First-principles data

| crystal | symmetry | functional | remark | result |
|---|---|---|---|---|
| Nb2Ru4Mo3 | P-3m1 | HSE06 | - | density of electronic states g(E) within roughly 0.2 eV on either side of the Fermi level 0.662 states/eV per atom |
| Fe5Ir | Cmmm | PBEsol | - | density of electronic states g(E) within roughly 0.2 eV on either side of the Fermi level 0.930 states/eV per atom; spin polarization near E_F 22.99 %; G_VRH 95.96 GPa; Hill Young's modulus E_H 249.2 GPa; largest local magnetic moment (spin contribution) 2.538 Bohr magnetons; polycrystalline Poisson's ratio ν (Hill average) 0.298 |
| Cu6SnW | P4/mmm | PBEsol | - | density of electronic states g(E) within roughly 0.2 eV on either side of the Fermi level 0.360 states/eV per atom; G_VRH 39.11 GPa; Hill Young's modulus E_H 108.6 GPa; elastic tensor component C11 261.5 GPa; elastic tensor component C12 59.40 GPa; elastic tensor component C13 163.3 GPa |
| CGe2Si2Zr | Imm2 | PBEsol | doubtful | density of electronic states g(E) within roughly 0.2 eV on either side of the Fermi level 0.382 states/eV per atom |